{"formula": "clean (10-10) surface of β-Si3N4", "case": "N atom (bonded to 2 C and Hf, and to Si of the surface; one of 2 alike) of intact adsorbed Hf(NMe2)4, 0.76 nm⁻² coverage", "xc": "r2SCAN on r2SCAN+rVV10 geometries", "remark": "at best metastable, as a reacted form is lower; a bond of the surface opens", "Bader charge of N (ground state) [e]": -1.53, "Bader charge of N (with the core hole, counting its charge) [e]": -1.33, "adsorbate's gain of Bader electrons with the core hole (which overstates the charge transfer)": 0.17, "range of the initial-state N 1s shifts over the like atoms (highest less lowest) [eV]": 0.08}